| Compound | Space group | System | Theory | Result |
|---|---|---|---|---|
| orthorhombic AlGaAsSb | Pmm2, #25 | (001) plane strained biaxially by -3%, remaining dimensions unchanged | GGA-PBE | average nearest-neighbour interatomic distance 2.506 Å; smallest first-neighbour distance of aluminum 2.469 Å; maximum first-shell Al–neighbour separation r_max 2.612 Å |
| cinnabar-type HgSe | P3221 | on the lattice of HgS | PBE+D3(BJ) | average nearest-neighbour interatomic distance 2.569 Å; average of the 2 shortest interatomic distances from the Se site 2.569 Å |
| tetragonal PZT 50/50 | P4/mmm, #123 | fixed Ba2ZrTiO6 cell | GGA-PBE | average nearest-neighbour interatomic distance 2.202 Å; average of the 12 shortest interatomic distances from the Pb site 2.921 Å |
| titanium dioxide (anatase) | - | fixed IrO2 cell | GGA-PBEsol | average nearest-neighbour interatomic distance 1.979 Å; average of the 6 shortest interatomic distances from the Ti site 1.982 Å |